Within N12, the (11-20) face of CoWP2 (P63/mmc) (4.9 Å thin film) is found to have a surface energy of 2.56 J/m2. The (11-20) face of IrAg2CuAl4 (P3m1) (8.4 Å thin film) was studied in LDA (remark: doubtful: it includes the strain energy of another functional's geometry), where its surface energy equals 1.69 J/m2. The (110) face of RuNi2Ga3 (P4/mmm) (8.5 Å thin film) was studied in BEEF-vdW (remark: doubtful: it includes the strain energy of another functional's geometry), where its surface energy equals 1.16 J/m2. Within r²SCAN+rVV10, the (100) surface of NaIO3 (Pnma) (9.6 Å film) is found to have a surface energy of 0.48 J/m2. Within r²SCAN, the (11-20) face of Fe5Co (P-3m1) (4.0 Å thin film) is found to have a surface energy of 2.57 J/m2. The (110) face of MgZnSe2 (I-42d) (4.1 Å thin film) was studied in PET-OMat-S (machine-learned potential), where its surface energy equals 0.30 J/m2. The (110) face of Ag2GeTe3 (Cmc21) (13.2 Å thin film) was studied in r²SCAN+SOC (remark: doubtful: it includes the strain energy of another functional's geometry), where its surface energy equals 0.21 J/m2. The (110) face of Ba2Ir3O8 (C2/m) (16.7 Å thin film) was studied in r²SCAN+D3(BJ)-ATM (remark: doubtful: it includes the strain energy of another functional's geometry), where its surface energy equals 0.93 J/m2. Within GGA-PBEsol, the (110) face of MgRuNiAl (F-43m) (4.2 Å thin film) is found to have a surface energy of 1.79 J/m2. Within HSE12s, the (110) face of W5Mo3 (P4/mmm) (4.4 Å thin film) (remark: doubtful: it includes the strain energy of another functional's geometry) is found to have a surface energy of 3.46 J/m2. The (010) face of CaLaAgTe3 (P21/m) (8.7 Å thin film) was studied in GGA-PBEsol, where its surface energy equals 0.73 J/m2. The (110) face of Ti3Cu2 (I4/mmm) (6.5 Å thin film) was studied in HISS (remark: doubtful: it includes the strain energy of another functional's geometry), where its surface energy equals 1.95 J/m2. The (001) face of TaIrO4 (C2/m) (12.7 Å thin film) was studied in r²SCAN, where its surface energy equals 1.31 J/m2. The (101) face of Ti4Ru5Sn (P4/mmm) (9.0 Å thin film) was studied in LDA (remark: doubtful: it includes the strain energy of another functional's geometry), where its surface energy equals 2.93 J/m2. The (110) face of Ti2TaMn (P4/mmm) (12.6 Å thin film) was studied in MACE-MPA-0 (machine-learned potential), where its surface energy equals 1.95 J/m2. Within PET-OMat-S (machine-learned potential), the (11-20) surface of LiReO3 (R3c) (5.1 Å film) is found to have a surface energy of 1.02 J/m2. Within r²SCAN, the (10-10) face of RuIr (P-3m1) (7.0 Å thin film) is found to have a surface energy of 2.87 J/m2. The (110) face of Y5CuTe4 (I4/m) (6.7 Å thin film) was studied in PET-OMat-S (machine-learned potential), where its surface energy equals 0.51 J/m2. Within r²SCAN, the (0001) face of Ni2AgSn4 (R-3m) (8.8 Å thin film) is found to have a surface energy of 0.88 J/m2. Within MACE-MPA-0 (machine-learned potential), the (110) surface of RuRh2Co (P4/mmm) (5.6 Å film) is found to have a surface energy of 2.42 J/m2. Within MACE-MPA-0 (machine-learned potential), the (110) face of Ti2Ta2NbRu5 (P4/mmm) (8.6 Å thin film) is found to have a surface energy of 2.18 J/m2. The (110) face of SrScAgSSe2 (Cmcm) (11.5 Å thin film) was studied in r²SCAN, where its surface energy equals 0.62 J/m2. The (110) face of RuSn4 (Ccce) (10.9 Å thin film) was studied in PET-OMAD-S (machine-learned potential), where its surface energy equals 0.85 J/m2. Within r²SCAN, the (100) face of HfZrMo (I4mm) (8.4 Å thin film) is found to have a surface energy of 2.06 J/m2. The (110) face of YLuS3 (Cmcm) (10.7 Å thin film) was studied in r²SCAN+rVV10, where its surface energy equals 1.26 J/m2. Within PBEsol+D3(BJ), the (010) face of Cd5S3Se2 (Imm2) (10.5 Å thin film) (remark: doubtful: it includes the strain energy of another functional's geometry) is found to have a surface energy of 0.56 J/m2. The (010) surface of YBiO4 (C2/c) (11.0 Å film) was studied in vdW-DF-C09 (remark: doubtful: it includes the strain energy of another functional's geometry), where its surface energy equals 1.70 J/m2. Within WC, the (110) face of Rh8Pd (I4/mmm) (11.4 Å thin film) (remark: doubtful: it includes the strain energy of another functional's geometry) is found to have a surface energy of 2.95 J/m2. Within r²SCAN, the (010) surface of Y5TiN6 (C2/m) (10.1 Å film) is found to have a surface energy of 1.92 J/m2. Within HSE, the (11-20) surface of Au2SnSb (R3m) (4.1 Å film) (remark: doubtful: it includes the strain energy of another functional's geometry) is found to have a surface energy of 0.43 J/m2. Within LDA, the (101) face of MoPt (P4/mmm) (4.5 Å thin film) (remark: doubtful: it includes the strain energy of another functional's geometry) is found to have a surface energy of 2.52 J/m2. Within r²SCAN, the (001) face of LaZr8 (I4/mmm) (9.0 Å thin film) is found to have a surface energy of 1.36 J/m2.